Simulation summary

tetragonal Zr₂Mn₂CGe₂ in I4/mmm, tetragonal
functional: HSEsol
computed E_gap: 0.00 eV

monoclinic C₁₀H₁₂N₂ in P2₁/c, monoclinic
functional: HSE06+D3(BJ)
computed E_gap: 5.04 eV